{"formula": "low (α) cristobalite SiO₂(101) with 4.9 Si-H per nm²", "case": "surface O atom (bonded to Si, and to O of the adsorbate; 1.3 Å below the adsorbate-free surface's top heavy atom) beside adsorbed atomic O, adsorbate coverage of 0.61 per nm²", "xc": "PBEsol ΔSCF on r2SCAN+rVV10 geometries", "remark": "its lab check passed, but had no case like this; at best metastable, as a reacted form is lower; a bond of the surface opens; less sure, as electrons probably drifted into a level that the hole pulls down", "E_B(O 1s) (adsorbate-free surface E_vac = 0, calibrated to one experimental line) [eV]": 538.84, "O 1s BE shift from the substrate signal [eV]": 1.13}
{"formula": "bare monoclinic HfO2(001)", "case": "O atom (bonded to H and C, and to Hf of the surface; donating an H bond to O) of intact adsorbed iPrOH, coverage 0.95 per nm²", "xc": "HSE06 ΔSCF on r2SCAN+rVV10 geometries", "remark": "its lab check passed, but had no case like this; the surface is metastable, as it has a lower form; at best metastable, as a reacted form is lower; a bond of the surface opens", "E_B(O 1s) (adsorbate-free surface E_vac = 0, calibrated to one experimental line) [eV]": 538.88, "O 1s BE shift from the substrate signal [eV]": 2.84}